- gallium arsenide, Vac_Ga–Si_Ga center, charge -1, spin 1/2, about C1 symmetry, nucleus: As with 3 Ga at 2.45 Å, with the most spin: HSE06 (remark: rough, as it's sensitive to the k-mesh) ⁷⁵As NQCC 87.6 MHz, nuclear quadrupole coupling asymmetry η 0.14